First-principles data

α-cristobalite SiO2(101) with 4.9 single silanols per nm², band of the Si-O stretch of OH bonded to Si (mixed with the symmetric N-C stretch of CH3 bonded to N; the higher in wavenumber of 2 such; one mode per cell) at the reacting site before the step O-Mo(NMe2)3* → O-MoH(NMe2)2* + MeN=CH2 (earlier: Mo(NMe2)4 binds at O-H and loses NMe2 as HNMe2), 1.6 nm² cell by r2SCAN+rVV10 (remark: not checked against measurements) => infrared intensity (per cell, field normal to the surface) 120 km/mol